DFT results

Task: estimate the rev-vdW-DF2 result for H2O(a) → OH(a) + H(a) on the Mo(110) surface with a preadsorbed oxygen density of 8.0 atoms/nm² (A = 1.12 nm²) (remark: the barrier may be too high, as the path starts above the reactants' lowest state).
Answer: O-H bond length in the transition state (breaking bond) 1.22 Å, absolute value of the transition-state imaginary frequency, frozen slab 1233 cm^-1, net Bader charge of the adsorbate at the transition state -0.33 e and ZPE correction to Ea,fwd -0.20 eV

Q: What does rev-vdW-DF2 give for amidine formation on Rh(111) via Me-amd(ad) + H2O2(ad) → HMe-amd(ad) + OOH(ad) (HMe-amd: N,N'-dimethylacetamidine, Me-amd: N,N'-dimethylacetamidinate) (remark: further bonds break past the saddle)?
A: The O-H bond length in the transition state (breaking bond) is 1.21 Å, the d(N–H) at the transition state for the incipient bond is 1.30 Å, the absolute value of the transition-state imaginary frequency, frozen slab is 803 cm^-1, the net Bader charge of the adsorbate at the transition state is -0.31 e and the ZPE correction to Ea,fwd is -0.09 eV.